Within a mean-field microkinetic model on RPBE//rev-vdW-DF2 (worse than guessing on published processes), the CpRu(CO)2Me/O2/NH3 thermal ALD process for Ru on Ru(0001) (doses: 10 Pa for 2 s then 100 Pa for 10 s then 100 Pa for 10 s, with 5 s purges) (remark: this model missed its lab check; the model has no sink for the precursor's carbon, so any that stays limits growth; self-limited growth) is found to have a net Ru growth per cycle (300 °C) of 1.1 atoms/nm².